Langmuir–Hinshelwood step H2* + Cl* → HCl* + H* on Cl-precovered (6.9 Cl per nm²) Ni/Si-terminated NiSi(111), slab area 1.16 × 10⁻¹⁴ cm² per cell | r²SCAN+rVV10//rev-vdW-DF2 (remark: not checked against measurements; the layer rearranges into a higher form than its reference, and a lower one may exist) | surface reaction energy ΔE, each adsorbate in its own cell: 0.52 eV
CH3* + OH* formation from CH3OH* on the (210) plane of HfSi with a terminating Si layer (unit cell edges b < c < a) | r²SCAN+rVV10//rev-vdW-DF2 (remark: not checked against measurements) | surface reaction energy ΔE, each adsorbate in its own cell: -0.82 eV
reaction Mo((CH3)3CN)2(N(CH3)2)2* → Mo((CH3)3CN)(N(CH3)2)2* + (CH3)3CN* on Si-terminated Mo5Si3(110) | optB88-vdW//rev-vdW-DF2 (remark: this method puts whole depositions too far uphill) | surface reaction energy ΔE, each adsorbate in its own cell: -1.48 eV
mono-Cl-terminated Si(100)-(2×1) (one Cl bonded to each dimer atom), etch step (*Ge)(*Si)(*SiCl)SiCl + Cl(g) → (*Si)(*SiCl)SiCl2 + *Ge• (Cl• breaking the Si-Ge back bond, from the Si side; Ge in place of one of the site's Si neighbours), periodic surface cell, 1.18 nm² in area | r²SCAN+rVV10 (remark: not checked against measurements; other bonds change too; without the halogen atom's spin-orbit coupling) | E(product) − E(separated reactants): -1.55 eV
otherwise clean Si(001)-2×1, with one Sb atom in the nearest like top site that isn't bonded to the site, reaction Cl* + H* → HCl(g) (recombinative desorption) at neighbouring atoms of two dimers in one row (Si-Cl and Si-H), 2.36 nm² cell | rev-vdW-DF2//r²SCAN+rVV10 (remark: not checked against measurements) | reaction energy to the separated products: 2.44 eV
reaction between surface-bound TaNI4 and one hydrogen adatom to give TaNI3 and HI, both adsorbed, on the N-terminated (10-11) face of epsilon-phase TaN | RPBE//rev-vdW-DF2 (remark: this method puts whole depositions too far uphill) | surface reaction energy ΔE, each adsorbate in its own cell: 0.93 eV
amorphous Ta3N5, reaction Ta-N + H2S → Ta-SH + H-N of one molecule with one Ta-N bond, lowest found in a search over such bonds | r²SCAN on r²SCAN+rVV10 geometries (remark: the same calculation in r2SCAN+rVV10 missed its lab check on reaction energies; a learned potential made the glass; the search is unsure in glasses with a metal; the attacked bond doesn't fully break) | net reaction energy E_rxn (reference: molecule in vacuum and empty glass matrix, negative values favorable): 0.13 eV
fluorinated (110) surface of rutile GeO2, with terminal and bridging F at 5.6 and 5.6 nm⁻² respectively, etch step *GeF + *O + HF(g) + HF(g) → *GeF-F + *O-H + HF(g) (HF splitting its H-F bond over GeF and O, with a second HF as the proton's relay), simulation box with 1.07 nm² in-plane area | HSE06-D3(BJ)//r²SCAN+rVV10 (remark: not checked against measurements; other bonds change too; sensitive to the slab's thickness) | reaction energy from separated reactants to separated products: 1.26 eV | E(adsorbed products) − E(separated reactants): 1.07 eV | desorption energy E_des of the volatile product: 0.20 eV
reaction Cu(cod)* → Cu* + cod* on Al/Cu-terminated η2-CuAl(001) (axes b < c < a), cod: 1,5-cyclooctadiene | RPBE//rev-vdW-DF2 (remark: this method puts whole depositions too far uphill) | surface reaction energy ΔE, each adsorbate in its own cell: -0.13 eV
cyclo[CCH2CH2CHCCH2CHCH]* → cyclo[CCH2CHCHCCH2CHCH]* + H* on Rh(100) | r²SCAN+rVV10//rev-vdW-DF2 (remark: not checked against measurements) | surface reaction energy ΔE, each adsorbate in its own cell: -0.26 eV
RuAl(110) at a terrace F density of 1.0 per nm², etch step *Ru + *F → RuF(g) (the Ru is an adatom, and takes F from the terrace), periodic surface cell, 1.00 nm² in area | RPBE//r²SCAN+rVV10 (remark: not checked against measurements; its electronic state is in doubt; r2SCAN+rVV10's magnetism here may be an artefact; the open-shell product is less sure) | reaction energy to the separated products: 4.34 eV | desorption energy of the product molecule: 4.87 eV
Al(C2H5)F* → Al(C2H5)* + F* on the Al-terminated Ni2Al3(10-11) surface | optB88-vdW//rev-vdW-DF2 (remark: this method puts whole depositions too far uphill) | surface reaction energy ΔE, each adsorbate in its own cell: -0.29 eV
loss of one H atom from adsorbed CH3N(CH2)CH2CH2N to the Co/Si-terminated CoSi2(110) surface, leaving CH2N(CH2)CH2CH2N* and H* | optB88-vdW//rev-vdW-DF2 (remark: not checked against measurements) | surface reaction energy ΔE, each adsorbate in its own cell: 0.39 eV
reaction Ru(cymene)(chd)* → Ru(chd)* + cymene* on Ru(10-11), chd: 1,3-cyclohexadiene, cymene: p-cymene | rev-vdW-DF2 (remark: this method puts whole depositions too far uphill; an adsorbate's ring lies on the surface, and has nearly left its metal) | surface reaction energy ΔE, each adsorbate in its own cell: -3.44 eV
the reaction WO2Cl2* → WO2Cl* + Cl* on Si-terminated tetragonal WSi2(112) precovered with 12.9 O per nm², 1.24 nm² cell | rev-vdW-DF2 (remark: this method puts whole depositions too far uphill; the surface itself rearranges; an adsorbed state may be short-lived; it may split as it lands; the layer rearranges into a higher form than its reference, and a lower one may exist; may include a further rebuilding of the surface) | surface reaction energy ΔE, each adsorbate in its own cell: -1.10 eV
bare amorphous Al2O3, ligand transfer O* + NbCl5 → O-NbCl4* + Cl*, which hands Cl to a top Al atom (originally bonded to 3 O), 1.11 nm² cell | HSE06-D3(BJ)//r²SCAN+rVV10 (remark: not checked against measurements; a halogen has also taken the site of a surface O; one patch of a glass that a learned potential made) | energy of reaction at the most stable site found, referenced to the separated reactants: -3.39 eV
Co(0001) clean surface, reaction F* + H* → HF (ligand's removal by adsorbed hydrogen; following HF → F* + H*), slab model with a 0.84 nm² lateral cell | rev-vdW-DF2//r²SCAN+rVV10 (remark: not checked against measurements) | reaction energy to the separated products: 0.92 eV | energy change of reaction up to the adsorbed products: 0.77 eV | desorption energy E_des (gaseous product): 0.15 eV
reaction Al(CH3)(Cp)* → Al(Cp)* + CH3* on Al-terminated D023-ZrAl3(110) | r²SCAN+rVV10//rev-vdW-DF2 (remark: this method puts whole depositions too far uphill) | surface reaction energy ΔE, each adsorbate in its own cell: -0.09 eV
adsorbate-free Si(001)-(2×1) strained biaxially by −3.0% in the surface plane, reaction In (second layer) + Si (top layer) → In (top layer) + Si (second layer) (direct exchange between the top two layers; the two bonded atoms swap places directly, with no adatom or vacancy to help), slab model with a 2.22 nm² lateral cell | r²SCAN+rVV10 (remark: not checked against measurements; the surface rearranged as it relaxed) | reaction energy ΔE: -0.91 eV
the reaction Mo(NH3)P(PF3)* → MoP(PF3)* + NH3* on Mo/N-terminated β-Mo2N(001) | rev-vdW-DF2 (remark: this method puts whole depositions too far uphill; the program warned about an electronic state) | surface reaction energy ΔE, each adsorbate in its own cell: 0.01 eV
(2×1)-reconstructed Ge(100) surface with each dimer atom capped by a single H, etch step (*Ge)2(*GeH)GeBr + HBr(g) → (*Ge)(*GeH)GeBr2 + *GeH (HBr breaking the Ge-Ge back bond), simulation box with 1.28 nm² in-plane area | r²SCAN+rVV10 (remark: not checked against measurements) | E(product) − E(separated reactants): 0.07 eV
the reaction SiH3CH3* → SiH2CH3* + H* on Si-terminated hexagonal MoSi2(10-11) | rev-vdW-DF2 (remark: not checked against measurements) | surface reaction energy ΔE, each adsorbate in its own cell: -1.01 eV
Ni(C2H4)Cl* dissociation into NiCl* and C2H4* on Ni(111) | rev-vdW-DF2 (remark: this method puts whole depositions too far uphill) | surface reaction energy ΔE, each adsorbate in its own cell: 0.35 eV
AlClI3* → AlClI2* + I* on the Al-terminated NiAl(100) surface | RPBE//rev-vdW-DF2 (remark: this method puts whole depositions too far uphill; an adsorbate has partly split) | surface reaction energy ΔE, each adsorbate in its own cell: -0.47 eV